Computed values

Within HSE06-D3(BJ)//r2SCAN+rVV10, the reaction O-H* + Hf(MeCp)2Me2 → O-Hf(MeCp)Me2* + MeCpH (Hf(MeCp)2Me2 = dimethylbis(methylcyclopentadienyl)hafnium) at a full inhibitor layer of butanethiol (bound by BuSH + OH* → C4H9S* + H2O; 3.3 per nm²) on amorphous HfO2 film surface with an areal OH density of 6.7/nm² (1.19 nm² cell) (remark: not checked against measurements; a surface atom is drawn up, over an unknown barrier; one patch of a glass that a learned potential made; the separated products may be too high) is found to have an E(separated products) − E(separated reactants) of 1.00 eV.